According to rev-vdW-DF2, SiI2 adsorbed at the (011) face of PtSi with Si termination (axis convention b < a < c) (remark: this method missed its lab check) has an energy of adsorption (negative = exothermic) of -2.32 eV and a formation energy (gas-phase references: HI, SiH4, H2) of -2.41 eV.
At the r²SCAN+rVV10 level, the reaction HfCp(NMe2)3 → Hf(C5H5)(NMe2)2* + NMe2* (HfCp(NMe2)3 = (cyclopentadienyl)tris(dimethylamido)hafnium) at a full inhibitor layer of acetic acid (bound by AcOH → C2H3O2* + ½ H2; 7.6 per nm²), less one molecule per cell, on Ru (0001), bare (surface cell area 1.57 nm²) (remark: not checked against measurements; from a constrained structure, not a true saddle) shows a transition-state level, with the zero of energy at the separated reactants of 3.82 eV, an energy barrier with respect to the adsorbed state of 4.47 eV and a ΔETS, inhibited minus uninhibited surface, each at its best site of 6.31 eV.
At the rev-vdW-DF2 level, Ru(CH3NC(CH3)NCH2) adsorbed on Ru/Si-terminated CsCl-type RuSi(110) shows an internal C-C bond length of the adsorbate of 1.51 Å.
According to HSE06 ΔSCF on r²SCAN+rVV10 geometries, an N atom (bonded to 2 C and Sn; one of 4 alike) of gaseous tetrakis(dimethylamido)tin (Sn(NMe2)4) (isolated, in vacuum) has a N 1s XPS binding energy on the vacuum scale with single-line experimental calibration of 403.44 eV and a shift in N 1s core ionisation energy relative to nitrogen attached to 3 H in NH3 gas of -2.08 eV.
At the r²SCAN+rVV10 level, the band of the rock of CH2 bonded to C and N (mixed with the rock of CH3 bonded to C; the higher in wavenumber of 2 such; one mode per cell) at the reacting site after the step N-H* + Hf(NEtMe)4 → N-Hf(NEtMe)3* + HNEtMe on (0001) surface of β-Si3N4 bearing 6.0 NH2 and 6.0 NH per square nanometer (1.5 nm² surface cell) (remark: the product may have lower forms) shows a contribution of the assigned motion to the band of 19 %.
At the r²SCAN+rVV10 + harmonic transition-state theory on rescaled r²SCAN geometries and vibrations level, I migration by the interstitial mechanism in Cu (space group Fm-3m) (at rest I takes a site of Cu and pushes that atom out, under 1 bar each of HI and H2, as if the solution stayed dilute and no compound formed) (remark: not checked against measurements; the small cell strains the interstitial, raising its energy; the small cell strains the saddle, raising its energy) shows a log10 permeability in atoms/(m·s) at 100 °C of -83.5, a log10 permeability in atoms/(m·s) at 400 °C of -38.5 and a log10 permeability in atoms/(m·s) at 800 °C of -17.5.
According to scalar-relativistic r²SCAN, a neutral Si atom interacting with a neutral P atom in vacuum (energies in the center-of-mass system, collision at zero impact parameter, lowest state found) (remark: not checked against measurements) has a turning-point distance for a collision energy of 1000 eV of 0.4055 Å and a turning-point distance for a collision energy of 3000 eV of 0.2448 Å.
At the r²SCAN + T-matrix and Boltzmann transport level, P on Hf's site in monoclinic HfO2 (space group P21/c) (charge -1, P relaxed off the site, no free-carrier scattering, 1e20 defects/cm³, averaged over directions) (remark: this method missed its lab check on dopants that give free carriers; the defect's scattering is probably a little low; the host's anharmonic force constants fit less well than usual) shows a κph at T = 200 K of 16.2 W/(m·K), a κph at T = 400 K of 8.37 W/(m·K) and a κph at T = 600 K of 5.84 W/(m·K).
At the PBEsol on r²SCAN+rVV10 geometries level, BaSnO3 perovskite ((001) film at 0% biaxial strain, space group Pm-3m, pseudocubic axes a ≤ b) (remark: not checked against measurements) shows a mean Born effective charge Z*aa of Ba of 2.77 e, a mean Born effective charge Z*bb of Ba of 2.78 e, a mean Ba Born charge Z* parallel to the c axis of 2.78 e, a mean Born effective charge Z*aa of Sn of 4.44 e, a mean Born effective charge Z*bb of Sn of 4.44 e and a mean Sn Born charge Z* parallel to the c axis of 4.44 e.
According to r²SCAN+rVV10, magnesium- and fluorine-doped TiO2 anatase (1 Mg in place of titanium and 2 F in place of oxygen in 16 formula units) (lowest in energy of the arrangements tried, cell shape and volume relaxed, space group C2) (remark: not checked against measurements) has a mean bond distance around Mg of 1.976 Å, an effective co-ordination number of magnesium of 5.8, a mean bond distance around Ti of 1.941 Å and an effective co-ordination number of titanium of 5.9.
According to ωB97M-V//ωB97X-D3(BJ), the gas-phase reaction MoO2Br2 + Si(OCH3)(OSiH3)3 → MoO2(OSi(OSiH3)3)Br + CH3Br (second reactant: a molecular model of a methoxy group; surface modeled: silica) has an Eckart-barrier tunneling enhancement factor at the highest saddle point at 100 °C of 1.2, an Eckart-barrier tunneling enhancement factor at the highest saddle point at 200 °C of 1.1, an Eckart-barrier tunneling enhancement factor at the highest saddle point at 300 °C of 1.1 and an Eckart-barrier tunneling enhancement factor at the highest saddle point at 400 °C of 1.1.
According to transition-state theory on rev-vdW-DF2//r²SCAN+rVV10, the reaction hexyne → C6H10(CH3)* (in which the surface's Si-C bond parts, with what it took from the surface in brackets; hexyne = 3-hexyne) on amorphous SiO2 with a methylated surface, used as a model of SiOCH, having 2.8 Si-CH3 and 1.4 OH per square nanometer (supercell area 1.45 nm², p_gas = 10 Pa) (remark: this method missed its lab check on sticking probabilities; one patch of a glass that a learned potential made; the slab may have a lower form; with estimated vibrations) has a common logarithm of the forward reaction rate coefficient (per second, from the adsorbed state) at 250 °C of -21.5.
At the r²SCAN with HSE06 band edges level, Sn substituting for Ti in rutile titanium(IV) oxide (space group P42/mnm) (chemical potentials referenced to the elemental phases) (remark: not checked against measurements) shows an energy of defect formation with the Fermi level at the gap centre of 4.66 eV and a preferred defect charge q with the electron chemical potential at mid-gap of 0.00 e.
At the r²SCAN+rVV10 level, a vacuum-separated Hf0.5Zr0.5O2 (111) slab containing 5 cation planes and constructed from the non-centrosymmetric orthorhombic structure (space group Pca2_1) (polar axis c, Hf and Zr in alternate planes, with 1 × (O²⁻ added on the positive face and O²⁻ taken off on the negative face) per 45 Å² cell) (remark: not checked against measurements; it may have no barrier to the lower form; only metastable) shows a cation sublattice layer spacing L1–L2 (L1 at the positive face of the polarization P) of 2.986 Å, a cation sublattice layer spacing L2–L3 (L1 at the positive face of the polarization P) of 2.924 Å, a cation sublattice layer spacing L3–L4 (L1 at the positive face of the polarization P) of 2.961 Å and a cation sublattice layer spacing L4–L5 (L1 at the positive face of the polarization P) of 2.940 Å.
According to harmonic transition-state theory on r²SCAN+rVV10//rev-vdW-DF2, the reaction Mo(N(CH3)2)2(NH)* → Mo(N(CH3)2)(NH)* + N(CH3)2* on Mo/N-terminated β-Mo2N(001) (remark: the same calculation in rev-vdW-DF2 missed its lab check on barriers; only an estimate, as no saddle converged) has a log10 kf(200 °C) in s⁻¹ of 7.2, a log10 kf(300 °C) in s⁻¹ of 8.2, a log10 kf(400 °C) in s⁻¹ of 8.9 and a log10 of the reverse rate constant in s⁻¹ at 300 °C, per site at unit coverages of 8.4.
According to ωB97M-V/SMD//B3LYP-D4, the aqueous reaction H3PO4 + S(GeH3)(GeH2OH) → P(O)(OH)2(OGeH2OH) + SH(GeH3) (undissociated molecules at 1 mol/L in pure water, no explicit solvent) (remark: checked against only a few measurements) has a reaction free energy at 25 °C of 0.7 kJ/mol and an electronic energy change of the reaction of 0.9 kJ/mol.